First-principles data

- amorphous oxide of Ga and Zn in the atomic ratio 1:5, Zn atom (neighbours O at 1.88, 1.90 and 2.01 Å; nearest metal Zn at 2.91 Å; 1.97 Å from the defect) at an O vacancy (charge +1; the missing O was bonded to 1 Ga and 2 Zn; nearest metals Ga at 1.8 Å, Zn at 1.9 Å, Zn at 2.0 Å, Zn at 3.2 Å and Ga at 3.2 Å): DFT-r2SCAN (remark: not checked against measurements; a learned potential made the glass; the isotropic part lacks core polarization; this form is never the stable one in HSE06) isotropic ⁶⁷Zn hyperfine coupling constant 46.5 MHz, ⁶⁷Zn HFC tensor principal value of least magnitude 38.9 MHz, ⁶⁷Zn hyperfine principal value (intermediate in magnitude) 43.4 MHz, principal ⁶⁷Zn HFCC (largest in magnitude) 57.3 MHz
- amorphous mixed oxide of indium, gallium and zinc in the atomic proportions 3:1:2, Zn atom (neighbours O at 1.85, 1.88 and 1.93 Å; nearest metal Ga at 2.78 Å; 2.17 Å from the defect) at an O vacancy (charge +1; the missing O was bonded to 1 In and 2 Zn; nearest metals In at 2.0 Å, Zn at 2.1 Å, Zn at 2.2 Å, In at 3.3 Å and Ga at 3.5 Å): HSE06 on r2SCAN geometries (remark: not checked against measurements; a learned potential made the glass; the isotropic part lacks core polarization; this form is never the stable one in HSE06) isotropic ⁶⁷Zn hyperfine coupling constant 13.6 MHz, ⁶⁷Zn HFC tensor principal value of least magnitude 9.8 MHz, ⁶⁷Zn hyperfine principal value (intermediate in magnitude) 11.5 MHz, principal ⁶⁷Zn HFCC (largest in magnitude) 19.6 MHz
- amorphous In-Zn oxide (In:Zn = 1:3), Zn atom (neighbours O at 1.91 and 1.94 Å; H at 1.67 and 1.70 Å; nearest metal Zn at 2.79 Å; 1.67 Å from the defect) at an O vacancy holding two H (charge +1; as two H on metals; the missing O was bonded to 4 Zn; nearest metals Zn at 1.7 Å, Zn at 2.0 Å, Zn at 2.5 Å, Zn at 3.2 Å and Zn at 3.5 Å): DFT-r2SCAN (remark: a learned potential made the glass; the structure isn't a minimum in HSE06; the isotropic part lacks core polarization; this form is never the stable one in HSE06) isotropic ⁶⁷Zn hyperfine coupling constant -5.9 MHz, ⁶⁷Zn HFC tensor principal value of least magnitude 10.7 MHz, ⁶⁷Zn hyperfine principal value (intermediate in magnitude) -13.0 MHz, principal ⁶⁷Zn HFCC (largest in magnitude) -15.5 MHz
- amorphous In-Zn oxide (In:Zn = 1:2), Zn atom (neighbours O at 2.00, 2.01, 2.08, 2.21 and 2.35 Å; H at 1.81 Å; nearest metal Zn at 3.01 Å; 1.81 Å from the defect) at interstitial H (charge 0; as H on metal; nearest metals Zn at 1.8 Å, Zn at 1.8 Å, Zn at 1.9 Å, Zn at 2.8 Å and In at 3.2 Å): LAK on r2SCAN geometries (remark: a learned potential made the glass; the isotropic part lacks core polarization; this form is never the stable one in HSE06) isotropic ⁶⁷Zn hyperfine coupling constant -18.2 MHz, ⁶⁷Zn HFC tensor principal value of least magnitude -5.7 MHz, ⁶⁷Zn hyperfine principal value (intermediate in magnitude) -18.7 MHz, principal ⁶⁷Zn HFCC (largest in magnitude) -30.1 MHz
- amorphous Ga-Zn oxide (Ga:Zn = 1:2), Zn atom (neighbours O at 1.90, 1.91, 2.04 and 2.06 Å; nearest metal Zn at 2.65 Å; 3.97 Å from the defect) at an O vacancy holding one H (charge 0; as H on metal; the missing O was bonded to 2 Ga and 2 Zn; nearest metals Ga at 1.8 Å, Zn at 2.6 Å, Zn at 2.8 Å, Zn at 3.3 Å and Ga at 3.4 Å): LAK on r2SCAN geometries (remark: not checked against measurements; a learned potential made the glass; the isotropic part lacks core polarization; this form is never the stable one in HSE06) isotropic ⁶⁷Zn hyperfine coupling constant 5.7 MHz, ⁶⁷Zn HFC tensor principal value of least magnitude 5.0 MHz, ⁶⁷Zn hyperfine principal value (intermediate in magnitude) 5.1 MHz, principal ⁶⁷Zn HFCC (largest in magnitude) 6.9 MHz
- InGaZnO4 in the amorphous phase, Zn atom (neighbours O at 1.93, 1.95, 1.98 and 2.03 Å; H at 1.80 Å; nearest metal Ga at 2.74 Å; 1.8 Å from the defect) at interstitial H (charge 0; as H on metal; nearest metals Zn at 1.8 Å, Ga at 2.5 Å, Ga at 2.6 Å, Ga at 2.8 Å and Zn at 2.9 Å): HSE06 on r2SCAN geometries (remark: a learned potential made the glass; the structure isn't a minimum in HSE06; the isotropic part lacks core polarization; this form is never the stable one in HSE06) isotropic ⁶⁷Zn hyperfine coupling constant -40.3 MHz, ⁶⁷Zn HFC tensor principal value of least magnitude -24.2 MHz, ⁶⁷Zn hyperfine principal value (intermediate in magnitude) -43.1 MHz, principal ⁶⁷Zn HFCC (largest in magnitude) -53.5 MHz
- amorphous oxide of In and Zn in the atomic ratio 1:5, Zn atom (neighbours O at 1.90, 1.91 and 1.96 Å; H at 1.71 Å; nearest metal Zn at 3.01 Å; 1.71 Å from the defect) at an O vacancy holding two H (charge +1; as two H on metals; the missing O was bonded to 4 Zn; nearest metals Zn at 1.8 Å, Zn at 1.9 Å, Zn at 2.3 Å, Zn at 2.4 Å and Zn at 3.1 Å): HSE06 on r2SCAN geometries (remark: a learned potential made the glass; the structure isn't a minimum in HSE06; the isotropic part lacks core polarization; this form is never the stable one in HSE06) isotropic ⁶⁷Zn hyperfine coupling constant -22.1 MHz, ⁶⁷Zn HFC tensor principal value of least magnitude -3.6 MHz, ⁶⁷Zn hyperfine principal value (intermediate in magnitude) -27.3 MHz, principal ⁶⁷Zn HFCC (largest in magnitude) -35.5 MHz
- amorphous oxide of Ga and Zn in the atomic ratio 2:1, Zn atom (neighbours O at 1.88, 1.92, 2.00 and 2.12 Å; nearest metal Ga at 2.81 Å; 7.08 Å from the defect) at an O vacancy holding one H (charge 0; as H on metal; the missing O was bonded to 2 Ga and 1 Zn; nearest metals Zn at 1.8 Å, Ga at 1.8 Å, Ga at 2.4 Å, Ga at 3.0 Å and Ga at 3.3 Å): DFT-r2SCAN (remark: not checked against measurements; a learned potential made the glass; the isotropic part lacks core polarization; this form is never the stable one in HSE06) isotropic ⁶⁷Zn hyperfine coupling constant 18.9 MHz, ⁶⁷Zn HFC tensor principal value of least magnitude 18.2 MHz, ⁶⁷Zn hyperfine principal value (intermediate in magnitude) 18.3 MHz, principal ⁶⁷Zn HFCC (largest in magnitude) 20.2 MHz
- amorphous mixed oxide of indium, gallium and zinc in the atomic proportions 2:1:2, Zn atom (neighbours O at 1.91, 1.95, 2.03 and 2.03 Å; H at 1.78 Å; nearest metal In at 2.91 Å; 1.78 Å from the defect) at an O vacancy holding two H (charge +1; as two H on metals; the missing O was bonded to 3 In and 1 Zn; nearest metals In at 2.0 Å, Zn at 2.1 Å, In at 2.3 Å, In at 2.5 Å and Zn at 3.6 Å): LAK on r2SCAN geometries (remark: a learned potential made the glass; the structure isn't a minimum in HSE06; the isotropic part lacks core polarization; this form is never the stable one in HSE06) isotropic ⁶⁷Zn hyperfine coupling constant -55.9 MHz, ⁶⁷Zn HFC tensor principal value of least magnitude -36.3 MHz, ⁶⁷Zn hyperfine principal value (intermediate in magnitude) -60.5 MHz, principal ⁶⁷Zn HFCC (largest in magnitude) -71.1 MHz
- amorphous mixed oxide of indium, gallium and zinc in the atomic proportions 1:3:6, Zn atom (neighbours O at 1.95, 2.00, 2.05 and 2.29 Å; nearest metal Ga at 2.75 Å; 1.85 Å from the defect) at an O vacancy (charge +1; the missing O was bonded to 1 Ga and 3 Zn; nearest metals Ga at 1.8 Å, Zn at 1.9 Å, Zn at 2.1 Å, Zn at 2.6 Å and Ga at 3.1 Å): DFT-r2SCAN (remark: not checked against measurements; a learned potential made the glass; the isotropic part lacks core polarization; this form is never the stable one in HSE06) isotropic ⁶⁷Zn hyperfine coupling constant 228 MHz, ⁶⁷Zn HFC tensor principal value of least magnitude 219 MHz, ⁶⁷Zn hyperfine principal value (intermediate in magnitude) 222 MHz, principal ⁶⁷Zn HFCC (largest in magnitude) 244 MHz
- amorphous mixed oxide of indium, gallium and zinc in the atomic proportions 2:3:1, Zn atom (neighbours O at 1.95, 2.00, 2.01 and 2.03 Å; nearest metal Zn at 2.71 Å; 4.12 Å from the defect) at an O vacancy (charge +1; the missing O was bonded to 1 In and 2 Ga; nearest metals Ga at 1.8 Å, In at 2.1 Å, Ga at 2.6 Å, Ga at 3.4 Å and Ga at 3.7 Å): HSE06 on r2SCAN geometries (remark: not checked against measurements; a learned potential made the glass; the isotropic part lacks core polarization; this form is never the stable one in HSE06) isotropic ⁶⁷Zn hyperfine coupling constant 10.9 MHz, ⁶⁷Zn HFC tensor principal value of least magnitude 10.6 MHz, ⁶⁷Zn hyperfine principal value (intermediate in magnitude) 10.7 MHz, principal ⁶⁷Zn HFCC (largest in magnitude) 11.5 MHz
- amorphous mixed oxide of indium, gallium and zinc in the atomic proportions 1:3:2, Zn atom (neighbours O at 1.93, 2.03, 2.03 and 2.05 Å; nearest metal Ga at 2.73 Å; 4.69 Å from the defect) at an O vacancy (charge +1; the missing O was bonded to 1 In, 1 Ga and 2 Zn; nearest metals Ga at 1.6 Å, Zn at 1.8 Å, In at 2.6 Å, Zn at 2.8 Å and Ga at 3.4 Å): HSE06 on r2SCAN geometries (remark: not checked against measurements; a learned potential made the glass; the isotropic part lacks core polarization; this form is never the stable one in HSE06) isotropic ⁶⁷Zn hyperfine coupling constant 10.7 MHz, ⁶⁷Zn HFC tensor principal value of least magnitude 9.8 MHz, ⁶⁷Zn hyperfine principal value (intermediate in magnitude) 10.1 MHz, principal ⁶⁷Zn HFCC (largest in magnitude) 12.2 MHz
- amorphous mixed oxide of indium, gallium and zinc in the atomic proportions 1:1:2, metal with the most spin at an O vacancy (charge +1): DFT-r2SCAN (remark: not checked against measurements; a learned potential made the glass; the isotropic part lacks core polarization; such forms are almost never the stable ones; most sites may ionize in a larger cell) isotropic ⁶⁷Zn hyperfine coupling (mean over 4 sites where that is Zn) 268 MHz, isotropic ⁶⁷Zn hyperfine coupling (lowest of 4 sites where that is Zn) 197 MHz, isotropic ⁶⁷Zn hyperfine coupling (highest of 4 sites where that is Zn) 349 MHz, scatter (1σ) of the isotropic ⁶⁷Zn hyperfine coupling (over 4 sites where that is Zn) 65 MHz
- amorphous Ga-Zn oxide (Ga:Zn = 1:1), Zn atom (neighbours O at 1.93, 1.97, 1.97 and 2.18 Å; nearest metal Ga at 2.92 Å; 3.25 Å from the defect) at an O vacancy (charge +1; the missing O was bonded to 2 Ga and 1 Zn; nearest metals Zn at 1.9 Å, Ga at 2.1 Å, Ga at 2.3 Å, Ga at 3.2 Å and Zn at 3.2 Å): HSE06 on r2SCAN geometries (remark: not checked against measurements; a learned potential made the glass; it may ionize in a larger cell; the isotropic part lacks core polarization; this form is never the stable one in HSE06) isotropic ⁶⁷Zn hyperfine coupling constant 34.2 MHz, ⁶⁷Zn HFC tensor principal value of least magnitude 32.4 MHz, ⁶⁷Zn hyperfine principal value (intermediate in magnitude) 33.5 MHz, principal ⁶⁷Zn HFCC (largest in magnitude) 36.6 MHz
- amorphous mixed oxide of indium, gallium and zinc in the atomic proportions 1:1:4, Zn atom (neighbours O at 1.95, 1.97, 2.10, 2.11 and 2.48 Å; nearest metal Zn at 2.85 Å; 4.31 Å from the defect) at interstitial H (charge 0; as H on metal; nearest metals Zn at 1.7 Å, In at 2.0 Å, Zn at 2.7 Å, In at 2.8 Å and Zn at 3.2 Å): DFT-r2SCAN (remark: a learned potential made the glass; the structure isn't a minimum in HSE06; the isotropic part lacks core polarization; this form is never the stable one in HSE06) isotropic ⁶⁷Zn hyperfine coupling constant -14.9 MHz, ⁶⁷Zn HFC tensor principal value of least magnitude -12.1 MHz, ⁶⁷Zn hyperfine principal value (intermediate in magnitude) -13.5 MHz, principal ⁶⁷Zn HFCC (largest in magnitude) -19.0 MHz
- amorphous In-Ga-Zn oxide (In:Ga:Zn = 2:1:3), Zn atom (neighbours O at 1.94, 1.95, 1.97 and 2.06 Å; nearest metal In at 3.06 Å; 2.56 Å from the defect) at an O vacancy holding one H (charge 0; as H on metal; the missing O was bonded to 2 In, 1 Ga and 1 Zn; nearest metals In at 1.7 Å, In at 1.8 Å, Ga at 2.5 Å, Zn at 2.6 Å and Zn at 3.2 Å): DFT-r2SCAN (remark: not checked against measurements; a learned potential made the glass; the isotropic part lacks core polarization; this form is never the stable one in HSE06) isotropic ⁶⁷Zn hyperfine coupling constant -8.3 MHz, ⁶⁷Zn HFC tensor principal value of least magnitude -7.1 MHz, ⁶⁷Zn hyperfine principal value (intermediate in magnitude) -8.9 MHz, principal ⁶⁷Zn HFCC (largest in magnitude) -8.9 MHz